Simulation summary

## C14H14F3NO3 (P-1)
r2SCAN+rVV10 results
average electron effective mass: 8.00 m₀

## AlZrSb2 (Amm2, no. 38)
r2SCAN results
n(Zr 4d) per atom summed over filled states: 3.2
centre of gravity of the occupied Zr 4d states with respect to the Fermi energy: -2.17 eV
n(Al 3p) per atom summed over filled states: 2.0
n(Sb 5s) per atom summed over filled states: 1.5
centre of gravity of the occupied Sb 5s states with respect to the Fermi energy: -9.35 eV
n(Sb 5p) per atom summed over filled states: 3.5

## Pb3NiEr5 (P63/mcm, no. 193)
r2SCAN results
imaginary part of the interband dielectric function at 0.5 eV: 54
imaginary part of the interband dielectric function at 0.75 eV: 39
imaginary part of the interband dielectric function at 1 eV: 25
imaginary part of the interband dielectric function at 1.25 eV: 20
imaginary part of the interband dielectric function at 1.5 eV: 19
imaginary part of the interband dielectric function at 2 eV: 17

## Ir6MnW (P4/mmm, no. 123)
r2SCAN results
11 component of the elastic stiffness tensor in Voigt notation: 642 GPa
12 component of the elastic stiffness tensor in Voigt notation: 114 GPa
13 component of the elastic stiffness tensor in Voigt notation: 227 GPa
33 component of the elastic stiffness tensor in Voigt notation: 549 GPa
44 component of the elastic stiffness tensor in Voigt notation: 262 GPa
66 component of the elastic stiffness tensor in Voigt notation: 145 GPa

## SnSrK2Te4 (I-42m, no. 121)
r2SCAN+rVV10 shifted to the HSE06 gap results
n(E ⊥ c) at 589 nm: 2.92
refractive index along the c axis at 589 nm: 2.99

## BiY6Sb3Se2 (C2/m, no. 12)
r2SCAN+rVV10 results
11 component of the elastic stiffness tensor in Voigt notation: 160 GPa
12 component of the elastic stiffness tensor in Voigt notation: 22.6 GPa
13 component of the elastic stiffness tensor in Voigt notation: 26.0 GPa
22 component of the elastic stiffness tensor in Voigt notation: 123 GPa
23 component of the elastic stiffness tensor in Voigt notation: 62.4 GPa
33 component of the elastic stiffness tensor in Voigt notation: 120 GPa

## Na2HPO4 (P21, no. 4)
r2SCAN results
average electron effective mass: 0.51 m₀

## CrMg2F6 (P42/mnm, no. 136)
r2SCAN+U results
band-gap shift per unit pressure: 3.6 meV/GPa
calculated ∂Eg/∂(ln V): -0.38 eV
calculated V(∂Eg^dir/∂V): -0.38 eV
volume dependence of the magnetic moment, ∂ln m/∂ln V: 0.01
bulk modulus −V(∂P/∂V): 106 GPa

## Y2Ca (I4/mmm, no. 139)
r2SCAN results
color coordinate L*: 81
CIELAB a*: 0.00
b* value: 2
C* value in CIELAB color space: 2

## Sn2Ag2Mg2Ba (R-3m, no. 166)
r2SCAN results
D(EF) with spin-orbit interaction: 0.28 per eV per atom

## Ga3AuPd4La2 (P-4m2, no. 115)
r2SCAN results
energy width ΔE of the hyperbolic window: 0.00 eV
average interband dielectric loss factor ε″ over the 800–2500 nm band: 40

## WNbAgO6 (P-31c, no. 163)
r2SCAN results
W–O nearest-neighbor distance: 1.92 Å
Nb–O nearest-neighbor distance: 1.99 Å
Ag–O nearest-neighbor distance: 2.45 Å